DFT results

| compound | functional | remark | result |
|---|---|---|---|
| Rh grown pseudomorphically on Pd(110) | RPBE | the same calculation in r2SCAN+rVV10 missed its lab check on wetting; the slab's magnetism may be an artefact | energy per atom to add monolayer 2 from the unstrained bulk metal 0.08 eV; energy per atom to bury the first monolayer under the substrate's top layer -0.29 eV |
| Zn grown pseudomorphically on Ag(110) | GGA-PBEsol | the same calculation in r2SCAN+rVV10 missed its lab check on wetting; two layers have merged into one denser, buckled layer | energy per atom to add monolayer 2 from the unstrained bulk metal 0.11 eV; energy per atom to add monolayer 3 from the unstrained bulk metal -0.22 eV |
| Cu grown pseudomorphically on Ni(111) | r²SCAN+rVV10 | this method missed its lab check on wetting; the program warned about an electronic state | energy per atom to add monolayer 2 from the unstrained bulk metal 0.01 eV; energy per atom to add monolayer 3 from the unstrained bulk metal 0.00 eV |
| pseudomorphic Ru on clean cubic TaN(100) | GGA-PBEsol | the same calculation in r2SCAN+rVV10 missed its lab check on wetting; depends on the slab's thickness, as the crystal is unstable; a layer relaxed to another structure in this method; includes a change of the substrate itself; a form with a torn or sheared substrate is lower; a soft, vacancy-free slab, unlike the real crystal; the slab's layers can slide, which moves energies by 0.2 eV | energy per atom to add monolayer 2 from the unstrained bulk metal 0.77 eV |
| V grown pseudomorphically on Mg(0001) | GGA-PBEsol | the same calculation in r2SCAN+rVV10 missed its lab check on wetting; a layer relaxed to another structure in this method | energy per atom to add monolayer 2 from the unstrained bulk metal -0.19 eV; energy per atom to add monolayer 3 from the unstrained bulk metal 0.90 eV |
| Cu grown pseudomorphically on Au(110) | r²SCAN+rVV10 | this method missed its lab check on wetting; two layers have merged into one denser, buckled layer; a form with a torn or sheared substrate is lower | energy per atom to add monolayer 2 from the unstrained bulk metal 0.51 eV |
| pseudomorphic Nb on Ag(100) | RPBE | the same calculation in r2SCAN+rVV10 missed its lab check on wetting; a layer relaxed to another structure in this method | energy per atom to add monolayer 2 from the unstrained bulk metal -0.32 eV; energy per atom to add monolayer 3 from the unstrained bulk metal 0.32 eV |
| Ag grown pseudomorphically on Pd(111) | r²SCAN+rVV10 | this method missed its lab check on wetting; the program warned about an electronic state; the slab's magnetism may be an artefact | energy per atom to add monolayer 2 from the unstrained bulk metal 0.01 eV; energy per atom to add monolayer 3 from the unstrained bulk metal 0.07 eV |
| pseudomorphic Re on clean cubic TaN(100) | rev-vdW-DF2 | the same calculation in r2SCAN+rVV10 missed its lab check on wetting; depends on the slab's thickness, as the crystal is unstable; includes a change of the substrate itself; a form with a torn or sheared substrate is lower; a soft, vacancy-free slab, unlike the real crystal; the slab's layers can slide, which moves energies by 0.2 eV | energy per atom to add monolayer 2 from the unstrained bulk metal -0.50 eV |
| pseudomorphic Al on bare cubic TaN(100) | RPBE | the same calculation in r2SCAN+rVV10 missed its lab check on wetting; depends on the slab's thickness, as the crystal is unstable; a layer relaxed to another structure in this method; includes a change of the substrate itself; a soft, vacancy-free slab, unlike the real crystal; the slab's layers can slide, which moves energies by 0.2 eV | energy per atom to add monolayer 2 from the unstrained bulk metal 0.05 eV |
| Co grown pseudomorphically on Pt(110) | RPBE | the same calculation in r2SCAN+rVV10 missed its lab check on wetting; a layer relaxed to another structure in this method | energy per atom to add monolayer 2 from the unstrained bulk metal 0.68 eV |
| Pt grown pseudomorphically on Pd(111) | r²SCAN+rVV10 | this method missed its lab check on wetting; the program warned about an electronic state; the slab's magnetism may be an artefact | energy per atom to add monolayer 2 from the unstrained bulk metal 0.07 eV; energy per atom to add monolayer 3 from the unstrained bulk metal 0.00 eV; energy per atom to bury the first monolayer under the substrate's top layer 0.01 eV |